Crystal, Space group, System, Theory, Result
Y7In2CN4, P-3m1, spin-orbit: if heavy, isotropic Eliashberg theory in r2SCAN, isotropic Eliashberg Tc 0.1 K
CdHgZn, I4mm, -, r2SCAN+rVV10, shear elastic modulus 14 GPa; Young's modulus 38 GPa
Eu2Cu3Ag6In8, R-3m, -, r²SCAN, bulk modulus K 76 GPa
Cu2GaSr, R-3m, (10-17)-oriented surface, PBEsol, surface energy γ 0.98 J/m²